{"compound": "wurtzite ZnO with 33.3% Mg on the cation sublattice", "system": "(0001) film, ε_xx = ε_yy = +2%, single SQS cell (Zn32Mg16O48), lowest unconstrained switching pathway found, 48 f.u. switched", "method": "DFT (PBEsol)", "remark": "not checked against measurements", "barrier height for polarization switching [meV per formula unit]": 47.0}
{"compound": "H-terminated Si(100)-(2×1) (initially one H per dimer atom) with 6.8 H atoms per nm² replaced by Br", "system": "recoil ejection of Br from the surface, outermost Br coordinated to 1 Si of the surface, kicked straight out along the normal, lateral cell area 1.18 nm², 0 K", "method": "r2SCAN+rVV10 on r2SCAN geometries", "remark": "the same calculation in r2SCAN missed its lab check on differences between elements' cohesive energies", "energy required to fully detach neutral Br without re-optimisation of any atomic positions [eV]": 3.69}
{"compound": "bare amorphous InGaZnO4", "system": "F atom (in a molecule with no bond to the surface; bonded to Cl; 0.4 Å above the adsorbate-free surface's top heavy atom) of intact adsorbed ClF3, coverage 0.86 per nm²", "method": "HSE06 ΔSCF on r2SCAN+rVV10 geometries", "remark": "its lab check passed, but had no case like this; one small patch, and a learned potential made the glass; partly dissociated, with a bond stretched by over 18%; at best metastable, as a reacted form is lower; less sure, as electrons probably drifted into a level that the hole pulls down", "F 1s XPS binding energy referred to the vacuum level of the surface before adsorption and calibrated to a single measured peak [eV]": 691.67}
{"compound": "gas-phase dissociative electron attachment e⁻ + HtBu-amd → (CH3)3CNHC(CH2)NC(CH3)3 + H⁻", "system": "parent molecule: N,N'-di-tert-butylacetamidine", "method": "PBE0-D3(BJ)//ωB97X-D3(BJ)", "remark": "not checked against measurements", "reaction threshold energy from thermochemistry at 0 K [eV]": 3.35}
{"compound": "SiO2(101) (α-cristobalite) with a surface hydroxyl density of 4.9 nm⁻² in the form of single silanols", "system": "etch step (*O)3Si(CH3) + F(g) → (*O)3Si(CH2•) + HF(g) (F• taking H), 1.63 nm² slab cell", "method": "ωB97M-V//r2SCAN+rVV10", "remark": "not checked against measurements", "E_rxn, isolated reactants to isolated products [eV]": -1.31, "reaction energy from the separated reactants to the adsorbed products, before desorption [eV]": -1.84, "energy of the desorbed gaseous product relative to its adsorbed state [eV]": 0.54}
{"compound": "gas-phase reaction Cu(P(CH3)3)(acac) → Cu(acac) + P(CH3)3", "system": "acac: acetylacetonate", "method": "a collision-limit estimate on PBE0-D3(BJ) with Lindemann falloff", "remark": "not checked against measurements", "log10 of the upper limit to the rate constant in s⁻¹ at 300 °C in 100 Pa of N2": 1.4}
{"compound": "WSi2 (tungsten silicide)", "space_group": "I4/mmm", "method": "r2SCAN + defect scattering theory", "remark": "not checked against measurements; only the initial slope, as a whole at.% may add far less", "ρ_0 per at.% excess Si (dilute limit, W vacancies) [uOhm cm]": 103}
{"compound": "the gas-phase dissociative ionization e⁻ + Nb(NtBu)(OH)3 → Nb(OH)3 + NtBu⁺ (rearranged) + 2 e⁻", "method": "r2SCAN-D4//ωB97X-D3(BJ)", "remark": "not checked against measurements; a ground state's spin is unsure", "reaction threshold energy from thermochemistry at 0 K [eV]": 11.77}